## C2N2Se (Cmce), P_Se
the study of a defect (r²SCAN+rVV10, along one configuration coordinate) results
defect emission linewidth (FWHM) at room temperature: 0.36 eV
Huang-Rhys factor of the defect: 5.2

## (001) BaHo2O4 surface (Pnma)
r²SCAN+rVV10 results
remark: 4f levels left out
semi-local DFT electron affinity (EA): 1.35 eV
ionization potential (semilocal DFT): 5.12 eV

## Si2S (Cmcm)
HSE06+D3 results
volume per atom: 20.5 A^3/atom

## (11-20) Ti2TaMo2 surface (R-3m)
r²SCAN results
electron work function: 4.46 eV

## (110) La3Ni3Sn4 surface (I-43d), nonmagnetic calculation
r²SCAN results
electron work function: 3.49 eV

## LiPdAu2O4 (P42/mmc)
r²SCAN results
density: 9.71 g/cm3
energy relative to the most stable decomposition products: 106 meV/atom
E_coh per atom: 3.59 eV atom⁻¹
electronic DOS g(EF): 0.28 per eV per atom

## Nd3S2Br5 (Pnma), interstitial H
r²SCAN+rVV10, against HSE06's band edges results
remark: 4f levels left out
deepest defect energy level (above the VBM or below the CBM, whichever is closer): 1.47 eV
donor ionization energy ΔED from the conduction band edge: 1.47 eV
acceptor ionisation energy (EA − EV): 2.43 eV
ΔE_form(H_i, q = +1) at the VBM: -0.45 eV

## eta2-CuAl (C2/m)
RPBE results
RPBE adsorption energy of Cl relative to that of OH: 0.025 eV

## SrHf4N6 (Cmcm), V_N[0], in the nitrogen-rich limit
r²SCAN results
defect formation energy: 2.02 eV

## Cu2C3Se3 (P-1), (110) surface
r²SCAN results
surface energy: 0.17 J/m^2

## claudetite (As2O3) (P21/c)
r²SCAN+rVV10 results
minimum optical phonon frequency at q = 0: 33 cm^-1
maximum phonon frequency ω_max at Γ (with NAC): 857 cm^-1
out-of-plane ε0: 7.06

## Cs3InO3 (P21/c)
r²SCAN results
enthalpy of formation: -1.53 eV atom⁻¹

## trimagnesium diphosphide (Ia-3)
r²SCAN+rVV10 results
net magnetization: 0.00 μB/atom

## Ca11Al14O32 (C2), Ni_Al
r²SCAN, against HSE06's band edges results
donor ionization energy ΔED from the conduction band edge: 4.03 eV
Ni defect level depth (deepest level): 1.52 eV
acceptor ionisation energy (EA − EV): 3.38 eV

## (10-10) Co3Si surface (P63/mmc), sites: 1
RPA, on RPBE's structures results
E_ads(N) from the RPA: 0.60 eV
E_ads(O) from the RPA: -0.07 eV
nitrogen adsorption energy minus oxygen adsorption energy within the random-phase approximation (RPA): 0.67 eV

## Hg6Si2O7 (C2/m), (11-1) surface
r²SCAN+rVV10 results
remark: may be polar
surface energy: 0.71 J/m^2

## K2AuI (I41/amd), neutral I vacancy
r²SCAN+rVV10 results
net magnetic moment of the vacancy supercell relative to the pristine supercell: 1 μ_B

## Sc6AsS5 (C2/m)
r²SCAN results
Wulff shape elongation: 1
flatness of the Wulff construction: 1.001
weighted surface energy of the Wulff shape: 0.65 J/m^2
energy of formation for a particle 5 nanometres in size: -1.921 eV atom⁻¹
degree of sphericity of the equilibrium crystal habit: 0.81

## Ba4Ta2O9 (P63/m), interstitial Mn
r²SCAN results
E_bind (single Mn interstitial): -3.16 eV
relaxation volume Ω_rel of an interstitial manganese atom: 9.1 Å3
net spin moment change of the simulation cell after inserting one manganese atom: 3 μ_B

## CdAlBiTe (R3m)
r²SCAN+rVV10 results
bulk modulus: 44 GPa

## Ce2NBr (R-3m)
r²SCAN results
surface energy for the energetically favored orientation and termination: 0.34 J/m^2
WF of the most easily formed facet in its most stable termination: 4.67 eV

## B2 cobalt monoaluminide (Pm-3m)
r²SCAN results
density: 6.27 g/cm3
E_coh per atom: 4.70 eV atom⁻¹
electronic DOS g(EF): 0.182 per eV per atom
experimental value: density = 6.14 g/cm³ (B2, from lattice parameters)

## Zr2NiP (P21/m)
r²SCAN, for its lowest face results
surface energy: 1.69 J/m^2
work function: 3.69 eV

## CuNbTe2 (P21/m), (10-1) surface
r²SCAN results
surface energy: 0.20 J/m^2